Computed values

TaNbCN [P3m1] by MS2 -> near-Fermi-level density of states (DOS, window half-width ≈ 0.4 eV) 0.494 states/eV per atom
CoAu3 [Pm-3m] by DFT-PBE (remark: not the ground state) -> near-Fermi-level density of states (DOS, window half-width ≈ 0.4 eV) 0.881 states/eV per atom, spin polarisation in the vicinity of the Fermi level -64.64 %, largest atomic spin magnetic moment 1.919 μ_B, ħω_p (directional average) 6.203 eV, orientationally averaged ρλ figure of merit 9.368 10⁻¹⁶ Ω m², ΔE_mix vs. Fm-3m Au and Fm-3m Co 217.1 meV/atom
NiAl7 [P-1], neutral N interstitial, 32-atom supercell by DFT-PBE -> near-Fermi-level density of states (DOS, window half-width ≈ 0.4 eV) 0.395 states/eV per atom
PtNiAl2 [I4/mmm], Pd atom occupying a Pt lattice site, on 1 of 8 sublattice sites by DFT-PBEsol -> near-Fermi-level density of states (DOS, window half-width ≈ 0.4 eV) 0.410 states/eV per atom